Simulation summary

When RuOCp adsorbed on Ru(10-11) is calculated with RPBE//rev-vdW-DF2 (remark: the same calculation in rev-vdW-DF2 missed its lab check), the formation energy (against Ru(s), CH4(g), H2O(g) and H2(g)) is 5.86 eV.